Calculated properties

At the PBEsol level, MgCd5Se2Te4 in P3m1 shows a conduction-band effective mass of 0.07 m_0.

According to r2SCAN, CuAl2AsSe2 in I-4m2 has a conduction-band effective mass of 0.21 m_0.